Computed values

compound  symmetry  system  functional  remark  result
ZrPd₆Au₂  C2/m, #12  -  EAM (force field)  -  atomic volume 16.3 Å³/atom
MoPd₂Ge₃  Pmc2₁, #26  neutral palladium-on-germanium antisite (next to 2 Ge, 1 Mo and 5 Pd), supercell size: 24 atoms  r2SCAN+SOC  -  DOS within ~0.4 eV of E_F 0.378 states/eV per atom
La2Pt2In  P4/mbm  (100) surface, 11.8 Å film  MS0  -  E_vac − E_F 2.62 eV
LaRu2AlO6  Pmn21  -  MACE-MPA-0 (machine-learned potential)  -  Hill shear modulus 52.37 GPa; modulus of elasticity (Hill average) 143.5 GPa; VRH Poisson's ratio 0.370; polycrystalline longitudinal sound velocity 6.067 km s⁻¹; shear sound speed (polycrystalline) 2.758 km s⁻¹; Θ_D (elastic) 413.8 K
CrIn₂SbO₈  Cmmm, #65  -  LDA  -  calculated widest band gap in the vicinity of the Fermi level 0.229 eV; calculated electronic gap between occupied and empty levels 0.229 eV
Sr₃CaHf₄O₁₂  Pm, #6  lutetium on the hafnium site (site 2 of 2), site fraction 1/8  optB86b-vdW  doubtful: the moment doesn't fit the electron count, so bands are partly filled on this k-mesh  calculated widest band gap in the vicinity of the Fermi level 4.250 eV; calculated electronic gap between occupied and empty levels 0.000 eV
TiMo₂TaS₈  P6̄m2, #187  selenium on the sulfur site (site 1 of 4), 12.5% Se doping  HSE06  -  DOS within ~0.4 eV of E_F 0.206 states/eV per atom
RhAsTe  -  (001) film, about 12 Å thick  HSE06  -  calculated E_g^dir 0.610 eV